Simulation summary

Co1 Ge1 Ni1 O4 (space group Imma, No. 74)
functional: r2SCAN+U
magnetic moment: 0.00 μB/atom